1. keithconnite (Pd20Te7), N_Te center (12-fold site), sublattice concentration 1/7: r2SCAN+D3(BJ)-ATM substitution energy 4.35 eV
2. Ge4La2RhRu3 (P-4m2), V_Ge^0 center (next to 1 Ge, 2 Rh and 2 Ru), 30-atom host supercell: r2SCAN density of states within about 0.4 eV of the Fermi level 0.528 states/eV per atom
3. BiSb2Te3 (P-3m1), P substituting for Te (next to 3 Sb), 1 in 18: rVV10 computed gap between filled and empty levels 0.000 eV
4. Au3In2Pd (C2/m): PET-OMat-S (machine-learned potential) volume 19.3 Å³/atom